Calculated properties

Formula  Space group  System  Functional  Remark  Result
IrTi2  Fd-3m, #227  -  DFT (PBEsol)  -  mass density 9.942 g cm⁻³; mean nearest-neighbour distance 2.576 Å; unit-cell parameter a 11.54 Å; mean distance between the iridium site and the 6 closest atoms 2.576 Å
NiGeO3  R32  R32 order with 88% unlike pairs  rigid-ion Morse (force field)  not the ground state  V/N 9.6 Å³ per atom